Simulation summary

adsorbed H<sub>2</sub>O on a bare β-Mo<sub>2</sub>N (001) surface, molecular adsorption, coverage 0.69 nm⁻²; RPBE (remark: the same calculation in r2SCAN+rVV10 missed its lab check; the surface is metastable, as it has a lower form); adsorption energy (negative if bound): -0.35 eV
hydroxylated monoclinic HfO2(-111), with 2.3 terminal OH and 2.3 bridging OH per nm², surface Hf atom (bonded to 6 O, and to N of the adsorbate; 1.7 Å below the adsorbate-free surface's top heavy atom; one of 2 alike) beside the adsorbed product of the step O-Hf(NMe2)3* → O-Hf(NMe2)(NMeCH2)* + HNMe2 (earlier: Hf(NMe2)4 binds at O-H and loses NMe2 as HNMe2), coverage 0.76 per nm²; HSE06 ΔSCF on r²SCAN+rVV10 geometries (remark: its lab check passed, but had no case like this; its calibration, in a metal, may not carry over; the product may have lower forms; less sure for a transition metal in a compound); core-level Hf 4f7/2 binding energy (from the vacuum level of the adsorbate-free surface, calibrated to one measured line): 21.21 eV
Cu(111) (clean surface), reaction Ta(NMe2)5 → Ta(NMe2)4* + NMe2* (Ta(NMe2)5 = pentakis(dimethylamido)tantalum), lateral cell area: 0.88 nm²; rev-vdW-DF2//r²SCAN+rVV10 (remark: not checked against measurements); reaction energy (from the separated reactants to the adsorbed products): -0.34 eV
hydroxylated α-Al2O3(1-102), with 4.1 terminal OH and 4.1 bridging OH per nm², surface Al atom (bonded to 6 O; 1.5 Å below the surface's top heavy atom; one of 5 alike); r²SCAN ΔSCF on r²SCAN+rVV10 geometries; core-level Al 2p3/2 binding-energy shift (relative to the substrate's own line): 0.22 eV; initial-state part of the Al 2p3/2 shift (relative to the substrate's own line): -0.08 eV; final-state (screening) part of the Al 2p3/2 shift (relative to the substrate's own line): 0.30 eV